{"formula": "InHfTaO6", "sg": "P-1", "xc": "r2SCANh", "calculated E_g [eV]": 4.59}
{"formula": "YTiO2N", "sg": "P212121, No. 19", "xc": "HSE06+D3", "calculated E_g [eV]": 2.98}
{"formula": "LiMnSi", "sg": "P4/nmm, No. 129", "xc": "r2SCAN", "calculated E_g [eV]": 0.00}
{"formula": "Be3BN3", "sg": "P63", "xc": "HSE06", "calculated E_g [eV]": 5.22}
{"formula": "Rb2TlInTe4", "sg": "I-4, No. 82", "xc": "HSE06", "calculated E_g [eV]": 1.30}
{"formula": "antiperovskite Mg3BiN", "xc": "HSE06", "calculated E_g [eV]": 1.26}
{"formula": "CaGdAgS3", "sg": "C2/c", "xc": "r2SCAN+rVV10", "calculated E_g [eV]": 1.69}
{"formula": "MnAgZn", "sg": "Pnma, No. 62", "xc": "r2SCAN", "calculated E_g [eV]": 0.00}